DFT-r2SCAN gives CaAu10Zn2 in Fmmm a mean Bader charge (Ca) of 1.52 e, a mean Bader charge (Au) of -0.27 e and a mean Bader charge (Zn) of 0.60 e. r2SCAN+rVV10 predicts that Ba2AlCrTe5 in Cmc21 has a mean Bader charge (Ba) of 1.39 e, a mean Bader charge (Al) of 1.99 e, a mean Bader charge (Cr) of 1.07 e and a mean Bader charge (Te) of -1.17 e.